DFT results

1. amorphous phase of InGaZnO$_4$ (270 K/ps quench), In atom (neighbours O at 2.05, 2.07, 2.17, 2.24 and 2.26 Å; nearest metal Ga at 3.11 Å; 2.27 Å from the defect) at an O vacancy (charge +2; the missing O was bonded to 3 In; nearest metals In at 2.3 Å, In at 2.5 Å, In at 2.7 Å, In at 3.2 Å and Ga at 3.5 Å): r2SCAN ΔSCF (remark: not checked against measurements; a learned potential made the glass; without the cell's charged background, about 0.2 eV higher per unit of positive charge) In 3d core-level binding energy shift relative to the In average in the defect-free film 0.02 eV